Simulation summary

Task: estimate the GGA-PBEsol result for a (11-20) slab of Ni2CuIn2 intermetallic (slab thickness of about 8 Å, indexed in the ordered cell, In atoms nearest the surface replaced with Sn).
Answer: vacuum work function 4.59 eV

Task: estimate the optB88-vdW result for the (100) facet of CsTl2NbTe4 (cesium thallium niobium telluride) (#121) (20.5 Å thick).
Answer: calculated VBM–CBM gap 1.22 eV

Q: What does MS-B86bl give for a neutral vacancy on the selenium sublattice (V_Se) in Ba2 Cd1 F2 Se2 (#115) (relative to the pure elements, supercell of 28 atoms) (remark: doubtful: it includes the strain energy of another functional's geometry)?
A: The formation enthalpy is 2.81 eV.

Q: What does DFT-LDA give for the (101) facet of ordered Ba2.5Ca0.5Mg2 (#123) (16.7 Å thick)?
A: The vacuum work function is 1.47 eV.